{"formula": "SnGe2N4", "sg": "Imma", "xc": "PBEsol", "electron band mass [m₀]": 0.16}
{"formula": "Cl4 Li2 Pb1", "sg": "C2/m", "xc": "r2SCAN", "electron band mass [m₀]": 0.62}